compound; system; functional; remark; stable charge across the gap of amorphous In3GaZn2O8 [e]
near-interface Sn_In in an a-HfO2/a-In3GaZn2O8 stack; 1.5 Å from interface 1 on the amorphous In3GaZn2O8 side; HSE06; "one site in one model; shallow levels aren't counted"; 1